Calculated properties

Compound & System & Functional & Remark & XPS chemical shift ΔE$_{b}$ of the O 1s level relative to its mean in the defect-free film [eV] \\
\hline
low-density a-InGaZnO$_{4}$ (ρ = 4.75 g/cm³) & O atom (neighbours Ga at 1.84 Å (which has 4 O), In at 2.09 Å (4 O), In at 2.14 Å (5 O); 2.75 Å from the defect) at an O vacancy (charge +2; the missing O was bonded to 2 In and 1 Ga; nearest metals In at 2.1 Å, In at 2.3 Å, Ga at 2.7 Å, Ga at 3.3 Å and Ga at 3.9 Å) & r²SCAN ΔSCF & not checked against measurements; a learned potential made the glass; without the cell's charged background, about 0.2 eV higher per unit of positive charge & 0.19 \\